DFT results

* YbFeGe in C2/m: PBEsol+SOC (remark: 4f moments left out) DOS within ~0.2 eV of EF 0.822 states/eV per atom, largest on-site spin moment 1.208 Bohr magnetons, magnitude of the largest atomic orbital magnetic moment 0.033 Bohr magnetons
* SnIrMg in P4/nmm: DFT-PBEsol C33 168.9 GPa, C44 11.42 GPa, Voigt-Reuss-Hill Poisson ratio ν_VRH 0.345
* (010) Ir5Ta surface in Cmmm, 17.4 Å thick film: WC DOS within ~0.2 eV of EF 0.816 states/eV per atom
* (010) Pt2TaSi3 surface in Pmc21, 9.3 Å thick film: DFT (r2SCAN) work function φ 4.2 eV